## MgMn$_{4}$Ge$_{3}$ [Ama2]
r²SCAN results
enthalpy of formation: -0.17 eV/atom

## AgZrNS [Pmmn]
r²SCAN results
atomic volume: 17.7 A^3/atom

## Cu$_{5}$FeRh$_{6}$O$_{13}$ [Pmn2$_{1}$]
r2SCAN+U results
largest atomic magnetic moment: 3.66 Bohr magnetons
net magnetization: 0.00 T
energy gain of the FM state over the most stable alternative spin configuration: -205 meV per magnetic atom

## Fe$_{6}$SiP$_{2}$ [P$\bar{6}$]
r²SCAN results
density ρ: 7.01 g/cm^3
energy above the convex hull of competing phases: 44 meV atom⁻¹
atomization energy per atom: 4.64 eV/atom
total density of states (TDOS) at E$_{F}$: 0.59 per eV per atom

## Mn$_{2}$Pd$_{6}$B [P4/mmm], (101) face
r²SCAN results
work function φ: 4.47 eV

## CdMnO3 [R-3c], (11-20) surface
r2SCAN+U results
surface energy: 1.12 J m-2

## Ni$_{7}$Mn$_{8}$O$_{24}$ [P3]
HSE results
magnetic moment per atom: 0.15 μ_B/atom

## Mn2HTeBr [C2]
r2SCAN+rVV10 results
bulk elastic modulus: 37 GPa

## TiNi$_{9}$Si$_{2}$ [P4/mmm]
r²SCAN results
enthalpy of formation: -0.44 eV/atom

## Na$_{5}$Hf$_{3}$Ti$_{4}$Te$_{14}$ [R$\bar{3}$m]
r²SCAN results
remark: the magnetic order is undecided
largest atomic magnetic moment: 0.95 Bohr magnetons
net magnetization: 0.07 T
spin polarization ratio at the Fermi energy (absolute value): 50 %
energy gain of the FM state over the most stable alternative spin configuration: 0.0 meV per magnetic atom

## IrWSe$_{5}$ [P1]
r2SCAN+rVV10 results
remark: the magnetic order is undecided
magnetic moment per atom: 0.02 μ_B/atom

## CoZrRuO$_{6}$ [P2$_{1}$/c]
r2SCAN+U results
density ρ: 6.25 g/cm^3
energy above the convex hull of competing phases: 62 meV atom⁻¹

## FeInO$_{3}$ [Pnma], (121) face
r²SCAN results
surface energy: 1.15 J m-2

## Be9BO9N [Pmm2]
r²SCAN results
density ρ: 3.08 g/cm^3
energy above the convex hull of competing phases: 64 meV atom⁻¹
atomization energy per atom: 6.29 eV/atom

## TaNbSi$_{2}$N$_{6}$ [Pmc2$_{1}$]
r²SCAN results
magnetic moment per atom: 0.00 μ_B/atom

## C$_{4}$N$_{5}$S$_{3}$ [P$\bar{1}$]
HSE results
calculated E$_{g}$ (direct): 1.19 eV